bare TiN(100), dicarbonyl(methylcyclopentadienyl)(nitrosyl)molybdenum adsorbed on a full inhibitor layer of aniline (bound by aniline → C6H6N* + ½ H2; 4.5 per nm²), 1.78 nm² cell | rev-vdW-DF2//r2SCAN+rVV10 (remark: not checked against measurements; its electronic state is in doubt) | molecular E_ads, negative for exothermic adsorption -0.43 eV
monoclinic HfO2(-111) hydroxylated to 2.3 OH/nm² at terminal sites and 2.3 OH/nm² at bridging sites, tricarbonyl(2,3-dimethylbutadiene)ruthenium adsorbed, supercell area of 1.31 nm² | r2SCAN+rVV10 (remark: not checked against measurements) | molecular E_ads, negative for exothermic adsorption -1.13 eV
clean (110) surface of tungsten, MoCl5 adsorbed on a full inhibitor layer of imidazole (bound by imidazole → C3H3N2* + ½ H2; 6.1 per nm²), less one molecule per cell,, supercell area of 1.48 nm² | rev-vdW-DF2//r2SCAN+rVV10 (remark: not checked against measurements; the adsorbed precursor is ionized, so this holds only at about one per cell; the inhibitors move aside, over an unknown barrier) | molecular E_ads, negative for exothermic adsorption -3.34 eV
clean (111) surface of copper, bis(ethylcyclopentadienyl)ruthenium adsorbed on a full inhibitor layer of p-toluidine (bound by toluidine → C7H8N* + ½ H2; 4.0 per nm²), less one molecule per cell,, supercell area of 1.48 nm² | rev-vdW-DF2//r2SCAN+rVV10 (remark: not checked against measurements) | molecular E_ads, negative for exothermic adsorption -0.72 eV